First-principles data

1. La2TaNbO8 (space group C2), +1.6% biaxial strain in the (100) plane, other dimensions held: SCAN (remark: doubtful) hole effective mass m_h* harmonically averaged over directions 1.775 mₑ
2. NbRuFeIn (space group #216): r2SCAN+SOC (remark: doubtful: the gap is so narrow that the bands may be crossed or inverted) calculated E_g 0.11 eV
3. Pb2Hg3SSe4 (space group #160): r2SCAN D_calc 7.681 g/cm^3, mean nearest-neighbour distance 2.685 Å, lattice parameter along the a axis 4.335 Å, lattice parameter c 54.37 Å, mean distance between the lead site and the 4 closest atoms 2.981 Å
4. MnPtNi2 (space group #123), on the lattice of MnPtPd2: LDA DOS near E_F (about ±0.2 eV) 1.093 states/eV per atom, average electron speed at the Fermi level 2.549 10⁵ m/s, spin polarization near the Fermi level -6.66 %, maximum atom-resolved spin moment 3.573 μ_B, orbital magnetic moment of the most magnetic element 0.062 μ_B